Calculated properties

Formula  Space group  Case  Functional  Remark  Result
6H-ZnS  -  +2% biaxial strain in the (10-10) plane, other dimensions held  PET-OMat-S (machine-learned potential)  -  energy difference ΔE with respect to the unstrained lattice 7.989 meV atom⁻¹; mean in-plane stress (negative in compression) 3.018 GPa
Sr6Ca6SnSi5  P-6  +1.5% biaxial strain in the (0001) plane  DFT (PBEsol)  -  energy difference ΔE with respect to the unstrained lattice 2.996 meV atom⁻¹; mean in-plane stress (negative in compression) 1.087 GPa
ZrNbPd12Sb2  I4/mmm  +1.6% uniaxial strain along [100]  PET-OMat-S (machine-learned potential)  -  energy difference ΔE with respect to the unstrained lattice 1.169 meV atom⁻¹; uniaxial stress (tension positive) 1.425 GPa
NiPd7B4  Cm  -1.6% uniaxial strain along [001]  PET-MAD-S 1.6 (machine-learned potential)  -  energy difference ΔE with respect to the unstrained lattice 1.893 meV atom⁻¹; uniaxial stress (tension positive) -3.031 GPa
Cd2Zn4S5Te  P3  -3% biaxial strain in the (0001) plane  Stillinger-Weber (force field)  -  energy difference ΔE with respect to the unstrained lattice 21.28 meV atom⁻¹; mean in-plane stress (negative in compression) -5.146 GPa
In2Ga2BAs5  Cm  +2% uniaxial strain along [100], other dimensions held  DFT (PBEsol)  -  energy difference ΔE with respect to the unstrained lattice 3.664 meV atom⁻¹; uniaxial stress (tension positive) 2.606 GPa
CrNi2Al3  P4/mmm  +1% biaxial strain in the (001) plane  MACE-MPA-0 (machine-learned potential)  not the ground state  energy difference ΔE with respect to the unstrained lattice 0.662 meV atom⁻¹; mean in-plane stress (negative in compression) 0.863 GPa
Tl2SnCl6  Fm-3m  +1.5% biaxial strain in the (001) plane  MS2  -  energy difference ΔE with respect to the unstrained lattice 0.758 meV atom⁻¹; mean in-plane stress (negative in compression) 0.325 GPa
K2Ti4O9  C2/m  -2.4% uniaxial strain along [010]  DFT (PBEsol)  -  energy difference ΔE with respect to the unstrained lattice 4.293 meV atom⁻¹; uniaxial stress (tension positive) -4.306 GPa
La2NiGa10  I4/mmm  +3% biaxial strain in the (100) plane, other dimensions held  DFT (r2SCAN)  doubtful  energy difference ΔE with respect to the unstrained lattice 16.05 meV atom⁻¹
TiNiZn5  P4/mmm  +0.8% biaxial strain in the (001) plane  SevenNet-l3i5 (machine-learned potential)  -  energy difference ΔE with respect to the unstrained lattice 0.372 meV atom⁻¹; mean in-plane stress (negative in compression) 0.482 GPa
CuAuSn8  C222  +0.8% biaxial strain in the (010) plane  DFT (r2SCAN)  -  energy difference ΔE with respect to the unstrained lattice 1.035 meV atom⁻¹; mean in-plane stress (negative in compression) 0.332 GPa
Cs2CrBr6  Fm-3m  +2% uniaxial strain along [110]  PET-OMat-S (machine-learned potential)  -  energy difference ΔE with respect to the unstrained lattice 0.359 meV atom⁻¹; uniaxial stress (tension positive) 0.175 GPa
MgZn2O3  I-4m2  +1% biaxial strain in the (110) plane  DFT (PBEsol)  -  energy difference ΔE with respect to the unstrained lattice 0.652 meV atom⁻¹; mean in-plane stress (negative in compression) 0.931 GPa
W4CuAgGa2  Pm  +1.5% biaxial strain in the (001) plane  SevenNet-0 (machine-learned potential)  doubtful: it relaxed to a cell whose proportions differ from the given one's by over 8%  energy difference ΔE with respect to the unstrained lattice 4.994 meV atom⁻¹; mean in-plane stress (negative in compression) 3.268 GPa
CoNi4Cu3  P2/m  +2% biaxial strain in the (001) plane, other dimensions held  EAM (force field)  -  energy difference ΔE with respect to the unstrained lattice 9.748 meV atom⁻¹; mean in-plane stress (negative in compression) 6.329 GPa
Pb5HgS6  C2/m  -0.8% biaxial strain in the (001) plane  DFT (r2SCAN)  -  energy difference ΔE with respect to the unstrained lattice 0.817 meV atom⁻¹; mean in-plane stress (negative in compression) -0.606 GPa
stannite-type Cu2CdGeTe4  -  +2.4% biaxial strain in the (001) plane, other dimensions held  DFT (PBEsol)  -  energy difference ΔE with respect to the unstrained lattice 10.79 meV atom⁻¹; mean in-plane stress (negative in compression) 2.527 GPa
Y2Zr2O7  Fd-3m  +3.6% uniaxial strain along [001]  SevenNet-l3i5 (machine-learned potential)  -  energy difference ΔE with respect to the unstrained lattice 13.47 meV atom⁻¹; uniaxial stress (tension positive) 8.984 GPa
Co7Al  Fm-3m  +1.5% biaxial strain in the (001) plane  MEAM (force field)  -  energy difference ΔE with respect to the unstrained lattice 2.965 meV atom⁻¹; mean in-plane stress (negative in compression) 2.580 GPa
Pt3Ag7  C2/m  -0.75% biaxial strain in the (001) plane  PET-OMAD-S (machine-learned potential)  -  energy difference ΔE with respect to the unstrained lattice 1.109 meV atom⁻¹; mean in-plane stress (negative in compression) -1.497 GPa
WAlO4  Cmmm  -1.5% uniaxial strain along [010]  PET-OMAD-S (machine-learned potential)  -  energy difference ΔE with respect to the unstrained lattice 2.718 meV atom⁻¹; uniaxial stress (tension positive) -5.949 GPa
Ba2Lu2O5  Ima2  +1.5% biaxial strain in the (100) plane  MACE-MPA-0 (machine-learned potential)  -  energy difference ΔE with respect to the unstrained lattice 3.365 meV atom⁻¹; mean in-plane stress (negative in compression) 1.951 GPa
CaZrSiGeO7  P1  -2.4% biaxial strain in the (001) plane  PET-OMat-S (machine-learned potential)  -  energy difference ΔE with respect to the unstrained lattice 10.09 meV atom⁻¹; mean in-plane stress (negative in compression) -5.129 GPa
NaCdI3  R-3  +2% biaxial strain in the (0001) plane, other dimensions held  DFT (PBEsol)  -  energy difference ΔE with respect to the unstrained lattice 3.433 meV atom⁻¹; mean in-plane stress (negative in compression) 0.862 GPa
Cu3Au-type PtNi3  -  -1% biaxial strain in the (111) plane  MEAM (force field)  -  energy difference ΔE with respect to the unstrained lattice 3.085 meV atom⁻¹; mean in-plane stress (negative in compression) -4.248 GPa
K2LiAg3V2O8  P-4  -2% biaxial strain in the (001) plane  DFT (PBEsol)  -  energy difference ΔE with respect to the unstrained lattice 1.654 meV atom⁻¹; mean in-plane stress (negative in compression) -0.937 GPa
La2YBiO4Te2  Amm2  -2% uniaxial strain along [010]  MACE-MPA-0 (machine-learned potential)  -  energy difference ΔE with respect to the unstrained lattice 3.335 meV atom⁻¹; uniaxial stress (tension positive) -2.513 GPa
Ti4Co2AgIn4  P2/m  -2.4% biaxial strain in the (001) plane  DFT (PBEsol)  -  energy difference ΔE with respect to the unstrained lattice 12.83 meV atom⁻¹; mean in-plane stress (negative in compression) -5.001 GPa
ZrNb2Mn  P4/mmm  +4.5% uniaxial strain along [110]  SevenNet-l3i5 (machine-learned potential)  -  energy difference ΔE with respect to the unstrained lattice 7.924 meV atom⁻¹; uniaxial stress (tension positive) 3.201 GPa
PbHg3SSe3  P3m1  -4.5% biaxial strain in the (0001) plane  vdW-DF3-opt2  -  energy difference ΔE with respect to the unstrained lattice 25.50 meV atom⁻¹; mean in-plane stress (negative in compression) -2.968 GPa
P4S9  P2_1/c  +2% uniaxial strain along [100]  PET-OMAD-S+D3(BJ) (machine-learned potential)  -  energy difference ΔE with respect to the unstrained lattice 0.529 meV atom⁻¹; uniaxial stress (tension positive) 0.353 GPa